Simulation summary

Janus SnSSe [P3m1]; PBE+D3(BJ); lattice parameter a 3.749 Å; c lattice constant 5.895 Å; mass per unit volume 5.317 g/cc; mean distance to the closest neighbouring atom 2.640 Å; average layer spacing d_avg 5.895 Å